crystal & symmetry & case & method & surface energy [J m-2] \\
\hline
AlMg$_{2}$CuTe$_{4}$ & I-4 & (102)-oriented surface & DFT (r2SCAN) & 0.39 \\